Computed values

| Crystal | Space group | System | Theory | Result |
|---|---|---|---|---|
| C5 Ge1 Si4 Sn2 | Cm, no. 8 | B incorporated on the Si sublattice (site 3 of 4), 12.5% B doping | r²SCAN | DOS near EF (about ±0.4 eV) 0.054 states/eV per atom |
| WTe2 | - | sheet | PBEsol | maximum zone-centre vibrational frequency of the computational cell 247.5 1/cm |
| Mo1 W2 | Fmmm, no. 69 | (001) surface plane, film 20.0 angstroms in thickness | LDA | work function 4.75 eV |
| Al1 Ge1 Na3 Se1 | Ima2, no. 46 | (010) surface plane, film 6.9 angstroms in thickness | PBEsol | calculated energy band gap 0.59 eV |